{"compound": "AlNi₂Ti₂", "space_group": "P4/mbm", "method": "DFT (PBEsol)", "volume [Å³ per atom]": 14}
{"compound": "zirconium diselenide (ZrSe₂)", "space_group": "P6̄m2", "method": "r2SCAN+D3(BJ)", "volume [Å³ per atom]": 26}
{"compound": "Cd4Te3Se", "space_group": "P-43m", "method": "BLYP", "volume [Å³ per atom]": 36}
{"compound": "Sn₆InCu₃Au₂", "space_group": "P3̄m1", "method": "PET-OMat-S (machine-learned potential)", "volume [Å³ per atom]": 22}
{"compound": "MnPd2Pt2Zn3", "space_group": "Pmmm", "method": "DFT (PBEsol)", "volume [Å³ per atom]": 14}
{"compound": "CuZnGa₂In₂O₈", "space_group": "Pm", "method": "SevenNet-l3i5 (machine-learned potential)", "volume [Å³ per atom]": 12}
{"compound": "AlTiN₂", "space_group": "R3̄m", "method": "DFT (r2SCAN)", "volume [Å³ per atom]": 9}
{"compound": "FeTaGe", "space_group": "P6̄2m", "method": "SevenNet-0 (machine-learned potential)", "volume [Å³ per atom]": 14}
{"compound": "Pt₅Te", "space_group": "C2/m", "method": "DFT (PBEsol)", "volume [Å³ per atom]": 16}
{"compound": "GaAl₃TeSe₃", "space_group": "Cm", "method": "PET-MAD-S 1.6+D3(BJ) (machine-learned potential)", "volume [Å³ per atom]": 26}
{"compound": "Ag₄Pd₂Ba", "space_group": "I4/mmm", "method": "DFT (r2SCAN)", "volume [Å³ per atom]": 20}
{"compound": "MgCdSTe", "space_group": "Pmc21", "method": "DFT (r2SCAN)", "volume [Å³ per atom]": 29}
{"compound": "WZr₅", "space_group": "P1̄", "method": "hybrid DFT (HSE06)", "volume [Å³ per atom]": 22}
{"compound": "Ni₄GeSi", "space_group": "Pmn2₁", "method": "MACE-MPA-0 (machine-learned potential)", "volume [Å³ per atom]": 11}
{"compound": "Bi₂Sb₂S₃Te₃", "space_group": "Pm", "method": "PET-OMAD-S+D3(BJ) (machine-learned potential)", "volume [Å³ per atom]": 27}
{"compound": "GaInRu₄Fe₂", "space_group": "P4/mmm", "method": "DFT (PBEsol)", "volume [Å³ per atom]": 14}